DFT results

compound, symmetry, case, functional, result
A15 Mo3Al, Pm-3n, "Ge substituting for Mo, 1 in 24", r²SCAN, density of states within about 0.4 eV of the Fermi energy 0.481 states/eV per atom
Ni3InN, Pm-3m, -, r²SCAN, density of states within about 0.4 eV of the Fermi energy 0.402 states/eV per atom
L12-ordered Fe₃Pd, -, -, HSE, density of states within about 0.4 eV of the Fermi energy 0.575 states/eV per atom; spin polarization P close to the Fermi level -73.47 %; maximum site-projected spin moment 3.226 Bohr magnetons
Hf₄ZrS₉Te, P3m1, "V_S⁰ center (site 5 of 9), 45-atom cell", optB88-vdW, density of states within about 0.4 eV of the Fermi energy 0.297 states/eV per atom